Calculated properties

Q: What does ωB97X-D3(BJ) give for gaseous Zr(CH2SiMe3)Cl3⁻ (doublet, anion of: trichloro(trimethylsilylmethyl)zirconium)?
A: The Hirshfeld charge on Zr is 0.40 e, the Hirshfeld charge on the trimethylsilylmethyl ligand is -0.40 e, the Hirshfeld charge on each Cl atom is -0.33 e, the Hirshfeld spin population ρ_spin(Zr) is 0.81, the Hirshfeld spin population on the trimethylsilylmethyl ligand is 0.07 and the Hirshfeld atomic spin population of each Cl is 0.04.

Q: What does ωB97X-D3(BJ) give for gaseous ZrH(NHMe)3⁺ (doublet, cation of: hydridotris(methylamido)zirconium)?
A: The Hirshfeld charge on Zr is 0.78 e, the q_Hirshfeld(terminal H on central Zr) is -0.18 e, the least positive Hirshfeld charge on one methylamido ligand is 0.01 e, the most positive Hirshfeld charge on one methylamido ligand is 0.38 e, the Hirshfeld spin population ρ_spin(Zr) is -0.01 and the Hirshfeld spin on the terminal H bound directly to the central Zr is 0.00.

Q: What does ωB97X-D3(BJ) give for gaseous ZrBr3⁻ (triplet, anion of: zirconium tribromide) (remark: a ground state's spin is unsure)?
A: The Hirshfeld charge on Zr is 0.09 e, the least positive Hirshfeld partial charge among the bromine atoms is -0.39 e, the highest Hirshfeld charge on any Br atom is -0.34 e, the Hirshfeld spin population ρ_spin(Zr) is 1.81, the minimum Hirshfeld spin population on any Br atom is 0.04 and the maximum Hirshfeld spin population ρ_s(Br) is 0.09.

Task: estimate the ωB97X-D3(BJ) result for gaseous ZrCl2(OMe)2 (name: dichlorodimethoxozirconium).
Answer: Hirshfeld charge on Zr 0.75 e, Hirshfeld charge on each Cl atom -0.23 e and q_Hirshfeld per OCH₃ ligand -0.14 e

Task: estimate the ωB97X-D3(BJ) result for gaseous ZrOF2⁺ (doublet, cation of: difluorooxozirconium).
Answer: Hirshfeld charge on Zr 1.47 e, Hirshfeld charge on O -0.12 e, Hirshfeld charge on each F atom -0.18 e, Hirshfeld spin population ρ_spin(Zr) 0.04, Hirshfeld spin population ρ_spin(O) 0.94 and Hirshfeld atomic spin population of each F 0.01

Q: What does ωB97X-D3(BJ) give for gaseous ZrCl4(thf)⁺ (doublet, cation of: tetrachloro(tetrahydrofuran)zirconium)?
A: The Hirshfeld charge on Zr is 0.65 e, the least positive Hirshfeld partial charge among the chlorine atoms is -0.09 e, the highest Hirshfeld charge on any Cl atom is 0.07 e, the Hirshfeld charge on the tetrahydrofuran ligand is 0.46 e, the Hirshfeld spin population ρ_spin(Zr) is 0.01 and the minimum Hirshfeld spin population on any Cl atom is 0.00.

Task: estimate the ωB97X-D3(BJ) result for gaseous ZrCl3Br⁻ (doublet, anion of: bromotrichlorozirconium).
Answer: Hirshfeld charge on Zr 0.33 e, Hirshfeld charge on each Cl atom -0.33 e, Hirshfeld charge on Br -0.34 e, Hirshfeld spin population ρ_spin(Zr) 0.83, Hirshfeld atomic spin population of each Cl 0.04 and Hirshfeld spin population ρ_spin(Br) 0.05

Task: estimate the ωB97X-D3(BJ) result for gaseous ZrCl4(C2H4) (name: tetrachloro(ethylene)zirconium).
Answer: Hirshfeld charge on Zr 0.59 e, Hirshfeld charge on each Cl atom -0.17 e and Hirshfeld charge of the ethene ligand 0.10 e

Q: What does ωB97X-D3(BJ) give for gaseous Zr(NMe2)4⁻ (doublet, anion of: tetrakis(dimethylamido)zirconium (TDMAZ)) (remark: the ion is at best metastable)?
A: The Hirshfeld charge on Zr is 0.54 e, the Hirshfeld charge q(NMe2) of each dimethylamido ligand is -0.39 e, the Hirshfeld spin population ρ_spin(Zr) is 0.75 and the integrated Hirshfeld spin density on each dimethylamido ligand is 0.06.

Task: estimate the ωB97X-D3(BJ) result for gaseous ZrCl(NH2)2⁻ (singlet, anion of: diamidochlorozirconium).
Answer: Hirshfeld charge on Zr -0.02 e, Hirshfeld charge on Cl -0.38 e, Hirshfeld charge of the most electron-rich amido ligand -0.31 e and max. Hirshfeld charge per NH2 ligand -0.29 e

Q: What does ωB97X-D3(BJ) give for gaseous ZrCl2(OH)2⁺ (doublet, cation of: dichlorodihydroxozirconium)?
A: The Hirshfeld charge on Zr is 1.01 e, the Hirshfeld charge on each Cl atom is 0.08 e, the Hirshfeld q(OH) per ligand is -0.09 e, the Hirshfeld spin population ρ_spin(Zr) is 0.00, the Hirshfeld atomic spin population of each Cl is 0.50 and the sum of the O and H Hirshfeld spin populations in each hydroxo ligand is 0.00.

Q: What does ωB97X-D3(BJ) give for gaseous ZrMeCl (name: chloro(methyl)zirconium) (remark: a ground state's spin is unsure)?
A: The Hirshfeld charge on Zr is 0.47 e, the Hirshfeld charge on the CH₃ ligand is -0.22 e, the Hirshfeld charge on Cl is -0.25 e, the Hirshfeld spin population ρ_spin(Zr) is 1.92, the Hirshfeld spin population on CH₃ is 0.05 and the Hirshfeld spin population ρ_spin(Cl) is 0.04.

Q: What does ωB97X-D3(BJ) give for gaseous Zr(NMe2)3⁻ (singlet, anion of: tris(dimethylamido)zirconium) (remark: more diffuse functions might bind the anion more)?
A: The Hirshfeld charge on Zr is 0.13 e and the Hirshfeld charge q(NMe2) of each dimethylamido ligand is -0.37 e.

Task: estimate the ωB97X-D3(BJ) result for gaseous ZrH3Cl⁻ (doublet, anion of: chlorotrihydridozirconium).
Answer: Hirshfeld charge on Zr 0.15 e, Hirshfeld charge on each H atom -0.26 e, Hirshfeld charge on Cl -0.37 e, Hirshfeld spin population ρ_spin(Zr) 0.91, Hirshfeld atomic spin population of each H 0.02 and Hirshfeld spin population ρ_spin(Cl) 0.03

Task: estimate the ωB97X-D3(BJ) result for gaseous ZrCl4(CO)⁺ (doublet, cation of: carbonyltetrachlorozirconium).
Answer: Hirshfeld charge on Zr 0.68 e, least positive Hirshfeld partial charge among the chlorine atoms -0.05 e, highest Hirshfeld charge on any Cl atom 0.10 e, Hirshfeld charge on the CO ligand 0.26 e, Hirshfeld spin population ρ_spin(Zr) 0.00 and minimum Hirshfeld spin population on any Cl atom 0.00

Q: What does ωB97X-D3(BJ) give for gaseous ZrF3(NMe2)⁺ (doublet, cation of: (dimethylamido)trifluorozirconium)?
A: The Hirshfeld charge on Zr is 1.12 e, the Hirshfeld charge on each F atom is -0.22 e, the Hirshfeld charge on the NMe2 ligand is 0.54 e, the Hirshfeld spin population ρ_spin(Zr) is 0.04, the Hirshfeld atomic spin population of each F is 0.01 and the Hirshfeld spin density on the NMe2 ligand is 0.95.

Task: estimate the ωB97X-D3(BJ) result for gaseous Zr(CF3)(OMe)3⁻ (doublet, anion of: trimethoxo(trifluoromethyl)zirconium).
Answer: Hirshfeld charge on Zr 0.51 e, Hirshfeld charge on the CF₃ group -0.47 e, q_Hirshfeld per OCH₃ ligand -0.34 e, Hirshfeld spin population ρ_spin(Zr) 0.85, sum of Hirshfeld atomic spin populations over the trifluoromethyl ligand 0.05 and spin population per OMe ligand (Hirshfeld) 0.03

Task: estimate the ωB97X-D3(BJ) result for gaseous ZrFCl3 (name: trichlorofluorozirconium).
Answer: Hirshfeld charge on Zr 0.74 e, Hirshfeld charge on F -0.24 e and Hirshfeld charge on each Cl atom -0.17 e

Q: What does ωB97X-D3(BJ) give for gaseous Zr(CH2SiMe3)Cl3⁺ (doublet, rearranged, cation of: trichloro(trimethylsilylmethyl)zirconium)?
A: The Hirshfeld charge on Zr is 0.61 e, the least positive Hirshfeld partial charge among the chlorine atoms is -0.10 e, the highest Hirshfeld charge on any Cl atom is -0.09 e, the Hirshfeld spin population ρ_spin(Zr) is 0.11, the minimum Hirshfeld spin population on any Cl atom is 0.01 and the maximum Hirshfeld spin population ρ_s(Cl) is 0.03.

Q: What does ωB97X-D3(BJ) give for gaseous ZrCl2(OMe)⁻ (singlet, anion of: dichloro(methoxo)zirconium)?
A: The Hirshfeld charge on Zr is 0.02 e, the Hirshfeld charge on each Cl atom is -0.36 e and the methoxo ligand charge (Hirshfeld) is -0.30 e.

Q: What does ωB97X-D3(BJ) give for gaseous ZrHCl2⁺ (singlet, cation of: dichlorohydridozirconium)?
A: The Hirshfeld charge on Zr is 1.10 e, the Hirshfeld charge on H is -0.09 e and the Hirshfeld charge on each Cl atom is 0.00 e.

Q: What does ωB97X-D3(BJ) give for gaseous Zr(SH)4⁺ (doublet, cation of: tetrakis(sulfanyl)zirconium)?
A: The Hirshfeld charge on Zr is 0.64 e, the least positive Hirshfeld charge on one sulfanyl ligand is 0.01 e, the most positive Hirshfeld charge on one sulfanyl ligand is 0.17 e, the Hirshfeld spin population ρ_spin(Zr) is -0.02, the lowest Hirshfeld spin population on one sulfanyl ligand is 0.01 and the highest Hirshfeld spin population on one sulfanyl ligand is 0.49.

Task: estimate the ωB97X-D3(BJ) result for gaseous Zr(OEt) (name: ethoxozirconium).
Answer: Hirshfeld charge on Zr 0.15 e, q_Hirshfeld(OEt) -0.15 e, Hirshfeld spin population ρ_spin(Zr) 1.00 and net Hirshfeld spin of the OC2H5 fragment 0.00

Task: estimate the ωB97X-D3(BJ) result for gaseous ZrCl(OH)3 (name: chlorotrihydroxozirconium).
Answer: Hirshfeld charge on Zr 0.83 e, Hirshfeld charge on Cl -0.25 e and Hirshfeld q(OH) per ligand -0.19 e